DFT results

PBE run on K-Co-Hg compound KCo₂Hg₉ (P6/mmm), uniaxial [11̄00] strain of +1% finished: theoretical band gap = 0.00 eV
LDA run on Na₆MnCl₈ (sodium manganese chloride) (Fm3̄m), uniaxial [110] strain of +3% (remark: doubtful) finished: hole effective mass (harmonic mean over directions) = 3.944 m0
r²SCAN run on Ba₂BiNbO₆ (barium bismuth niobium oxide) (Amm2) finished: length of lattice vector a = 8.287 Å, b = 6.346 Å, c = 6.437 Å, ρ_calc = 6.597 g/cm^3, nearest-neighbor distance averaged over all atoms = 2.145 Å
MACE-MPA-0 (machine-learned potential) run on L12 PdCo₃ finished: lowest optical phonon frequency at Γ (imaginary shown as negative) = 92.26 cm⁻¹
rev-vdW-DF2 run on NbSi₃C₂Ge₂ (Cmm2) finished: density of states within about 0.2 eV of the Fermi energy = 0.441 states/eV per atom
MS2 run on MnNiAlSn (F-43m), on the lattice of MnNiGaSn finished: magnetization M = 0.99 Bohr magnetons per atom
PBEsol run on Ga5AlN6 (P31m), +4.5% biaxial strain in the (0001) plane finished: lattice strain Δd/d0 of the (0001) planes = -2.188 %
PBE run on Tm2Fe17C3 (R-3m) finished: volume per atom = 12.0 A^3/atom
PBE0@PBE run on ordered ZnGa₀.₅Al₁.₅O₄ (R3̄m) finished: theoretical smallest valence-to-conduction band gap at the same k-point = 6.235 eV
PBEsol run on CdHgSeTe (R3m), +1% uniaxial strain along [0001] finished: average lateral strain = -0.304 %
WC run on hexagonal Na3Sb (P63/mmc), +1.5% biaxial strain in the (0001) plane finished: lowest optical phonon frequency at Γ (imaginary shown as negative) = 47.17 cm⁻¹
PBEsol run on BaTaO₃ (barium tantalum oxide) (Pm3̄m) finished: volume per atom = 13.5 A^3/atom
PBEsol run on SrPbZrTiO6 (Pmm2) finished: ρ_calc = 6.609 g/cm^3, nearest-neighbor distance averaged over all atoms = 2.050 Å, length of lattice vector a = 5.618 Å, b = 5.645 Å, c = 4.198 Å, average of the 4 shortest interatomic distances from the Sr site = 2.610 Å
PBEsol run on MgAl2As2 (R-3m) finished: density of states within about 0.2 eV of the Fermi energy = 0.058 states/eV per atom
PBE+D3(BJ) run on MoReS2Se2 (P3m1) finished: density of states within about 0.4 eV of the Fermi energy = 0.418 states/eV per atom
r²SCAN run on CuPt-ordered GaAs₀.₅Sb₀.₅, uniaxial [0001] strain of -1.5% finished: length of lattice vector a = 4.190 Å, c = 20.18 Å, ρ_calc = 5.458 g/cm^3, nearest-neighbor distance averaged over all atoms = 2.498 Å, smallest first-neighbour distance of arsenic = 2.436 Å, maximum distance from As to its first-shell neighbors = 2.528 Å